Computed values

compound & symmetry & case & method & result \\
\hline
ZnVCl$_4$ & P2/m & - & r²SCAN+U+rVV10 & mean Bader charge on zinc atoms 1.21 e; mean Bader charge on vanadium atoms 1.44 e; mean Bader charge on chlorine atoms -0.66 e \\
TiGeVO$_6$ & P4$_2$nm & - & r²SCAN+U & conduction-band effective mass parallel to the ab plane 8.3 m_e \\
Sr$_2$InIO$_6$ & C2/m & - & DFT-HSE06 & computed minimum direct band gap 2.75 eV; computed band gap including spin-orbit coupling 1.86 eV; computed direct gap E$_g$,dir with spin-orbit coupling included 2.68 eV \\
Ag$_2$HgSiSe$_3$S & Cm & - & r²SCAN + SOC & SOC-induced valence-band spin splitting 40 meV; coefficient α of the SOC-induced valence-band spin splitting 0.25 eV Å; spin-orbit-induced spin splitting in the conduction band 0.00 meV; k-linear conduction-band spin-splitting coefficient 0.17 eV Å \\
BaAgZnSn$_2$ & I$\bar{4}$m2 & - & DFT-r2SCAN & crystal density 6.87 g/cc \\
CoNi$_2$Cu & Pmmm & - & DFT-r2SCAN & free-carrier plasma frequency 6.67 eV; rms electron group velocity at E$_F$ 5.12 ×10⁵ m/s; ρλ 7.13 ×10⁻¹⁶ Ω m²; lowest Drude plasma frequency 6.34 eV; Drude plasma energy (maximum over directions) 7.02 eV; ρλ product along the best axis 5.96 ×10⁻¹⁶ Ω m² \\
LaCu$_2$InSn & P4/nmm & tin-119 Mössbauer spectra & DFT-r2SCAN & chemical isomer shift of tin relative to SnO$_2$ or CaSnO$_3$ 1.72 mm/s; ΔE$_Q$(Sn) -0.33 mm/s; electric field gradient (EFG) V$_{zz}$ at tin nuclei 3.99 ×10²¹ V/m²; electric field gradient asymmetry η at the tin nucleus 0.00 \\
EuZnH$_4$ & Pnma & europium-151 Mössbauer spectra & DFT-r2SCAN & isomeric shift of Eu referred to EuF$_3$ -12.6 mm/s; quadrupolar coupling constant at the Eu nucleus 7.40 mm/s; electric field gradient (EFG) V$_{zz}$ at europium nuclei 5.89 ×10²¹ V/m²; electric field gradient asymmetry η at the europium nucleus 0.41 \\
Mg$_8$Rh$_2$Ga & C2/m & - & DFT-r2SCAN & elastic stiffness constant C$_{11}$ 108 GPa; elastic stiffness constant C$_{12}$ 32.1 GPa; elastic stiffness constant C$_{13}$ 33.0 GPa; elastic stiffness constant C$_{22}$ 118 GPa; elastic stiffness constant C$_{23}$ 41.9 GPa; elastic stiffness constant C$_{33}$ 113 GPa \\
FeRh$_5$Pd$_2$ & I4/mmm & - & DFT-r2SCAN & Fe local moment 3.40 μB; Pd local moment 0.21 μB \\
Rb3KTh2Se6 & C2/m & - & r²SCAN+rVV10 & energy above the convex hull 30 meV/atom; E$_{coh}$ 4.50 eV/atom; crystal density 5.04 g/cc; spin-orbit-corrected formation energy per atom -1.804 eV/atom \\
SrCuNiF$_6$ & C2 & - & DFT-HSE06 & maximum absolute site-projected moment within Ni spheres 1.75 μB; maximum absolute site-projected moment within Cu spheres 0.83 μB \\